{"formula": "amorphous InGaZnO4", "case": "O atom (bonded to 2 In, 1 Ga and 1 Zn; 3.65 Å from the defect) at interstitial H (charge -1; as a hydroxyl; nearest metals Zn at 2.4 Å, Ga at 2.7 Å, In at 2.8 Å, In at 2.9 Å and Zn at 3.3 Å)", "xc": "LAK on r2SCAN geometries", "remark": "such values missed their lab check; a learned potential made the glass; metals trap two of the electrons, and in HSE06 such forms are almost never as stable as charge +1; includes a lasting rearrangement of the glass", "electric quadrupole coupling constant C_Q of the O-17 nucleus [MHz]": -1.94}